Ir(CH2CHCH2)(CO)3* + O* → Ir(CH2CHCH)(CO)3* + OH* step on the (100) surface of Ir / harmonic transition-state theory on rev-vdW-DF2 (remark: this method missed its lab check on barriers) / log10 of the site-normalized forward rate constant in s⁻¹ at unit coverages, 200 °C 0.8 / log10 of the site-normalized forward rate constant in s⁻¹ at unit coverages, 300 °C 3.0 / log10 of the site-normalized forward rate constant in s⁻¹ at unit coverages, 400 °C 4.5 / log10 of the reverse rate constant in s⁻¹ at 300 °C, per site at unit coverages -1.9